Calculated properties

We ran rev-vdW-DF2 on CH2CCCHCH2CHC adsorbed on the Ir (111) facet and found that its Bader charge on the adsorbate (net) is -0.69 e, its adsorption-induced work function shift Δφ for a surface area of 1.03 nm² per adsorbate is -1.06 eV and its highest-frequency harmonic mode of the adsorbate is 3032 cm⁻¹.

When interstitial Ru in monoclinic HfO2 (space group P21/c) (net spin 1 μB at charge +3 and 2 μB at charge +2) is calculated with r2SCAN meta-GGA (remark: the spin is unsure), the mass-weighted atomic displacement between the relaxed +3 and +2 charge states is 3.88 amu^½ Å and the maximum atomic displacement between charge states +3 and +2 is 0.45 Å.

We ran HSE06 + one-dimensional multiphonon theory on a complex of a nitrogen vacancy and a substitutional scandium impurity at the gallium site in α-gallium nitride (net spin moment: 0 μB for charge +3, 1 μB for charge +2, metastable defect configuration for charge +3) (remark: the pair isn't bound at some charges; the repulsion is overstated; such values missed their lab check badly, and real capture can be far faster) and found that its direct nonradiative multiphonon hole capture cross section at room temperature, initial charge state +2 is 8.8e-21 cm², its direct nonradiative multiphonon hole capture cross section at T = 150 K, initial charge state +2 is 4.9e-23 cm², its direct nonradiative multiphonon hole capture cross section at T = 450 K, initial charge state +2 is 8.4e-20 cm², its Cp (300 K, direct multiphonon capture, defect charge q = +2 before capture) is 8.9e-14 cm³/s and its activation energy of the hole capture cross section near 300 K for charge state +2 is 0.16 eV.

When gaseous PPhCl2 (name: dichloro(phenyl)phosphine) is calculated with ωB97M-V without VV10//ωB97X-D3(BJ) (remark: not checked against measurements), the electronic contribution to the mean static polarizability is 18.5 Å³.

We ran r2SCAN-D4//ωB97X-D3(BJ) on electron-impact cracking of HC3N gas to NCC⁺ + CH + 2e⁻ (parent molecule: cyanoacetylene) and found that its thermochemical threshold at 0 K is 20.43 eV.

We ran harmonic transition-state theory on rev-vdW-DF2 on the reaction SiI3N(C(CH3)(NCH(CH3)2))(CH(CH3)2)* → SiI2N(C(CH3)(NCH(CH3)2))(CH(CH3)2)* + I* on Si-terminated NiSi2(111) (remark: this method missed its lab check on barriers; the barrier may be too low, as DFT didn't follow the whole path) and found that its log10 of the site-normalized backward rate constant in s⁻¹ at unit coverages, 300 °C is -2.0 and its log10 of the fraction of gas-phase collisions with the surface that lead to reaction at 300 °C is -5.3.

When TiGeSb (space group P4/nmm, no. 129) (r2SCAN lattice parameters and atomic positions) is calculated with LAK + Boltzmann transport with a constant mean free path (remark: the same calculation in r2SCAN missed its lab check; so anisotropic that a polycrystal's value can lie far from the mean), the effective carrier density derived from the magnitude of the averaged Hall coefficient at 295 K is 1.85 ×10²² cm⁻³ and the Hall mobility at 295 K divided by the mean free path in nm is 2.00 cm²/(V s).

We ran r2SCAN-D4/SMD//B3LYP-D4 on Si–O bond cleavage in SiF3-OSi(OH)3 (a cluster model of SiO2) by H2SO4 in aqueous solution (3 additional explicit water molecules, 1 M preassociated etchant, associative pathway) (remark: this method missed its lab check; in ωB97M-V/SMD it lies below a neighboring minimum, so is no barrier from that side) and found that its free energy of the third activated complex (H transfer) relative to the sum of the individual reactant free energies at 25 °C is 40.8 kJ mol⁻¹.

We ran optB86b-vdW on r2SCAN geometries on Cu solute in titanium nitride (TiN) (space group Fm-3m, no. 225) (element-rich limits at μi = μi(pure element) or where a vacancy formation energy reaches zero, other compounds neglected) (remark: not checked against measurements) and found that its Ti-rich equilibrium activation enthalpy of interstitial diffusion, with its most stable site as the zero of energy is 5.56 eV and its N-rich equilibrium activation enthalpy of interstitial diffusion, with its most stable site as the zero of energy is 7.51 eV.

When the O-transfer step from adsorbed OCH(O)NCHO to the Cu(111) surface, OCH(O)NCHO* → OCHNCHO* + O* is calculated with rev-vdW-DF2 (remark: not checked against measurements), the reaction energy with each species adsorbed separately is -0.49 eV.

When thermal ALD of Rh on Rh(111) from Rh(EtCp)(CO)2, then chd (doses: 10 Pa for 2 s then 100 Pa for 10 s, with 5 s purges, chd: 1,3-cyclohexadiene) is calculated with a mean-field microkinetic model on rev-vdW-DF2 (worse than guessing on published processes) (remark: this model missed its lab check; the model has no sink for the precursor's carbon, so any that stays limits growth; no growth of Rh, with solid C favoured; that may be false, as this functional puts deposition too far uphill), the net growth per cycle of rhodium at a deposition temperature of 100 °C is 0.00 atoms/nm², the net growth per cycle of rhodium at a deposition temperature of 200 °C is 0.053 atoms/nm² and the net growth per cycle of rhodium at a deposition temperature of 300 °C is 0.044 atoms/nm².

We ran r2SCAN-D4/SMD//B3LYP-D4 with 12 explicit outer waters on the aqueous equilibrium [La(H2O)9]³⁺ + C6H5O7³⁻ ⇌ [La(C6H5O7)(H2O)6] + 3 H2O (ligand, in any protonation state: citrate) (remark: the same calculation in ωB97M-V/SMD missed its lab check; the method's mean absolute error on like measurements is 1.9 log units) and found that its log10 of the stability constant at 25 °C is 11.5.

When an isolated neutral La–Lu atom pair (lowest state found, E(AB) − E(A) − E(B)) is calculated with scalar-relativistic MP2 (remark: not checked against measurements), the interaction energy ΔE_int at 2.4 Å is -1.224 eV and the interaction energy ΔE_int at 2.6 Å is -1.538 eV.

When a Ga atom (bonded to 4 O; 3.95 Å from the defect) at an O vacancy (charge 0; the missing O was bonded to 2 In, 1 Ga and 1 Zn; nearest metals Ga at 1.4 Å, In at 2.0 Å, Zn at 2.5 Å, In at 2.7 Å and Zn at 3.2 Å) in amorphous InGaZnO4 (a-InGaZnO4) is calculated with HSE06 on r2SCAN geometries (remark: such values missed their lab check; a learned potential made the glass), the C_Q(⁷¹Ga) is 10.2 MHz.

When an Al atom (bonded to 3 N) of gaseous tris(dimethylamido)aluminium (Al(NMe2)3) (molecule in vacuo) is calculated with PBEsol ΔSCF on r2SCAN+rVV10 geometries (remark: its lab check passed, but lacked some of these elements), the Al 2p3/2 CLS relative to Al coordinated to 3 Cl in an isolated AlCl3 molecule is -3.85 eV.

We ran r2SCAN + T-matrix and Boltzmann transport on H on As's site in cubic BAs (space group F-43m) (neutral, H relaxed off the site) (remark: this method missed its lab check) and found that its defect concentration giving ΔκL/κL,0 = −10% at room temperature is 3.1e+17 per cm³ and its defect concentration giving ΔκL/κL,0 = −50% at room temperature is 3.1e+18 per cm³.